Computed values

Task: estimate the DFT (PBE) result for a nanosheet of Al2BN3 (-2% biaxial strain in its plane).
Answer: energy difference ΔE with respect to the unstrained lattice 25.42 meV atom⁻¹ and mean in-plane 2D stress (positive = tensile) -5.519 N/m

Task: estimate the DFT (PBE) result for Zr2VN3 in Immm (remark: doubtful: it includes the strain energy of another functional's geometry).
Answer: formation energy -1.63 eV atom⁻¹